Simulation summary

r2SCAN+rVV10 run on WTe3SeBr (P-1, No. 2) finished: mean Bader basin volume (W) = 15.1 Å³, mean Bader basin volume (Te) = 32.5 Å³, mean Bader basin volume (Se) = 29.3 Å³, mean Bader basin volume (Br) = 34.2 Å³
r2SCAN run on Nb2BaAs2 (I4/mmm, No. 139) finished: mean Bader basin volume (Ba) = 26.4 Å³, mean Bader basin volume (Nb) = 17.7 Å³, mean Bader basin volume (As) = 28.2 Å³
r2SCAN run on OsLiO4 (P2/c, No. 13) finished: mean Bader basin volume (Li) = 3.2 Å³, mean Bader basin volume (Os) = 9.6 Å³, mean Bader basin volume (O) = 13.1 Å³
r2SCAN+U+rVV10 run on V6O5F19 (P1, No. 1) finished: mean Bader basin volume (V) = 6.4 Å³, mean Bader basin volume (O) = 13.8 Å³, mean Bader basin volume (F) = 13.8 Å³
r2SCAN run on Ru3V2Si2 (R3m, No. 160) finished: mean Bader basin volume (V) = 9.6 Å³, mean Bader basin volume (Ru) = 17.1 Å³, mean Bader basin volume (Si) = 13.4 Å³
r2SCAN run on ScRhAuZn (F-43m) finished: mean Bader basin volume (Sc) = 9.7 Å³, mean Bader basin volume (Rh) = 19.9 Å³, mean Bader basin volume (Au) = 21.9 Å³, mean Bader basin volume (Zn) = 12.5 Å³
r2SCAN run on Np2MnNa3N6 (C2/m, No. 12) finished: mean Bader basin volume (Na) = 8.5 Å³, mean Bader basin volume (Mn) = 9.9 Å³, mean Bader basin volume (Np) = 15.2 Å³, mean Bader basin volume (N) = 15.7 Å³
r2SCAN run on HfNi6Ga6 (Immm) finished: mean Bader basin volume (Hf) = 14.0 Å³, mean Bader basin volume (Ni) = 12.2 Å³, mean Bader basin volume (Ga) = 13.6 Å³